Calculated properties

Within r2SCAN, Er2O2(CN2) (P-3m1, No. 164) (remark: 4f levels left out) is found to have an energy above hull of 0.0 meV/atom and a density of 7.19 g/cm³. Y2RhGa8 (P4/mmm) was studied in r2SCAN, where its absorption of a small sphere in water (400 to 700 nm) equals 12 μm²/μm³ and its absorption of a small sphere in water (700 to 1350 nm) equals 3.9 μm²/μm³. CsSrPS4 (P2_1/m, No. 11) was studied in HSE06, where its calculated band gap equals 3.6 eV. Within r2SCAN+rVV10, CsRb2InP2 (Ibam, No. 72) is found to have a mean electron effective mass of 0.23 electron masses. tetragonal antiperovskite dilithium hydroxide chloride was studied in HSE06, where its calculated least direct gap equals 7.11 eV and its calculated band gap with spin-orbit coupling equals 7.05 eV. TiNb3 (P4/mmm, No. 123) was studied in r2SCAN, where its plasma frequency equals 6.11 eV, its rms Fermi velocity equals 4.15 ×10⁵ m/s, its resistivity times mean free path equals 5.82 ×10⁻¹⁶ Ω m², its lowest plasma frequency equals 5.79 eV, its highest plasma frequency equals 6.26 eV and its resistivity times mean free path along best axis equals 5.53 ×10⁻¹⁶ Ω m². CdGe3Br8 (R-3m) was studied in r2SCAN+rVV10, where its distance to the next valence band equals 0.00 eV. Ba2MnTe2F2 (P-4m2, No. 115) was studied in r2SCAN+rVV10 shifted to the HSE06 gap, where its refractive index at 589 nm (across c) equals 2.46 and its refractive index at 589 nm (along c) equals 2.29. Y2Pd14B5 (I4_1/amd, No. 141) was studied in r2SCAN, where its colour CIELAB (L*) equals 79, its colour CIELAB (a*) equals 0.00, its colour CIELAB (b*) equals 5 and its colour CIELAB (C*) equals 5. Within r2SCAN, Y3Ag4In2 (C2/m) is found to have an interband ε2 (3 eV) of 7.3 and an interband ε2 (5 eV) of 7.5. Within r2SCAN, RhCu3Ga3 (P63/m) is found to have a volume of 13 Å³ per atom. C12H16K2MgN12O16 (C2/m, No. 12) was studied in r2SCAN+rVV10 shifted to the HSE06 gap, where its refractive index at long wavelengths equals 1.67, its electronic permittivity equals 2.78, its refractive index at 589 nm equals 1.69, its birefringence at long wavelengths equals 0.315, its birefringence at 589 nm equals 0.339 and its Abbe number equals 43. Within r2SCAN, Ti2Rh2In (P4/mbm) is found to have a calculated band gap of 0.0 eV. Within r2SCAN, Mg2Pd3P2 (C2/m, No. 12) is found to have a mean Bader basin volume (Mg) of 6.0 Å³, a mean Bader basin volume (Pd) of 19.5 Å³ and a mean Bader basin volume (P) of 20.1 Å³. Within r2SCAN, TiVMn2 (Fm-3m, No. 225) is found to have a plasma frequency of 4.93 eV, a rms Fermi velocity of 4.29 ×10⁵ m/s, a resistivity times mean free path of 9.70 ×10⁻¹⁶ Ω m² and a spin polarisation of current of -40 %. Within r2SCAN, Ta2Nb2C3 (C2/m, No. 12) is found to have a states at the Fermi level per eV per atom of its element (Ta 5d) of 0.39, a states at the Fermi level per eV per atom of its element (Nb 4d) of 0.68 and a states at the Fermi level per eV per atom of its element (C 2p) of 0.091. Cs2Se5 (C2/m, No. 12) was studied in HSE06, where its calculated least direct gap equals 1.65 eV and its calculated band gap with spin-orbit coupling equals 1.60 eV. Within r2SCAN, CuPd3Se6 (R3, No. 146) is found to have an interband ε2 (0.5 eV) of 120, an interband ε2 (0.75 eV) of 76, an interband ε2 (1 eV) of 45, an interband ε2 (1.25 eV) of 30, an interband ε2 (1.5 eV) of 23 and an interband ε2 (2 eV) of 20. CsTl4Sb2 (Cmmm, No. 65) was studied in r2SCAN+rVV10, where its electrons per atom (filled shells, Sb 5s) equals 1.7, its band centre from the Fermi level (filled shells, Sb 5s) equals -8.92 eV, its electrons per atom (filled shells, Sb 5p) equals 3.5 and its band centre from the Fermi level (filled shells, Sb 5p) equals -2.28 eV. Within r2SCAN+rVV10 shifted to the HSE06 gap, C15H18O2 (P-1, No. 2) is found to have an onset of direct absorption at 1 per μm of 3.57 eV, a calculated onset above band gap of 0.06 eV, an onset of direct absorption at 10 per μm of 3.63 eV, a direct absorption at 589 nm of 0.00 per μm and an efficiency of an ideal solar cell 0.5 μm thick by direct absorption of 1.0 %. Within r2SCAN, Sr2Rh4Sb3 (Cmce, No. 64) is found to have a mean Bader charge (Sr) of 1.33 e, a mean Bader charge (Rh) of -0.69 e and a mean Bader charge (Sb) of 0.04 e. Within r2SCAN+rVV10, Mn2TeSe3 (Pm, No. 6) is found to have a mean Bader basin volume (Mn) of 10.8 Å³, a mean Bader basin volume (Te) of 30.9 Å³ and a mean Bader basin volume (Se) of 26.9 Å³. NpPuN3 (C2/m, No. 12) was studied in r2SCAN, where its electrons per atom (filled shells, Np 6d) equals 1.8, its band centre from the Fermi level (filled shells, Np 6d) equals -3.93 eV, its electrons per atom (filled shells, Np 5f) equals 3.7, its band centre from the Fermi level (filled shells, Np 5f) equals -1.70 eV, its electrons per atom (filled shells, Pu 6d) equals 1.6 and its band centre from the Fermi level (filled shells, Pu 6d) equals -3.47 eV. Ba2Pd4Sb3P (P-4m2, No. 115) was studied in r2SCAN, where its field gradient Vzz (Ba) equals 0.66 ×10²¹ V/m², its field gradient's asymmetry (Ba) equals 0.17, its quadrupole coupling size (Ba) equals 3.77 MHz, its highest NQR line (Ba) equals 1.89 MHz, its field gradient Vzz (P) equals -5.74 ×10²¹ V/m² and its field gradient's asymmetry (P) equals 0.00.